Simulation summary

Calculations on O vacancy close to the Ge(001)/HfO2 interface (1.2 Å into the amorphous HfO2 from interface 1, the upper (001) face of Ge against HfO2, at a site bonded to 1 Ge + 1 Hf) with TASK (remark: one site in one model; one charge is only metastable; not converged with the cell's size; the same calculation in HSE06 missed its lab check) yield a trap energy E_T − E_V for the +1/0 transition, referenced to the Ge valence band of -0.04 eV.

Calculations on a Ge dangling bond (backed by three Ge) near the interface of GeO2 on Ge(111) (0.8 Å into the Ge from interface 2) with HSE (remark: one site in one model; one charge is only metastable; this method failed its lab check on Si and SiC) yield a trap energy E_T − E_V for the +1/0 transition, referenced to the Ge valence band of -0.20 eV, a trap level depth E_c − E_t for the +1/0 transition, relative to E_c of germanium of 0.87 eV, a +1/0 CTL referenced to the VBM of amorphous GeO2 of 3.33 eV and a CTL (+1/0) depth below the a-GeO2 CBM of 1.86 eV.